DFT results

molybdenum on the aluminum site near the a-Al₂O₃/1L-MoS₂ interface, 2.9 Å deep in the a-Al₂O₃ layer measured from interface 1, bonded to 4 O
functional: TASK
remark: one site in one model; shallow levels aren't counted
stable charge state with the Fermi level at the VBM of monolayer MoS₂: 3 e
charge state with the lowest formation energy for EF at the CBM of ML MoS₂: 1 e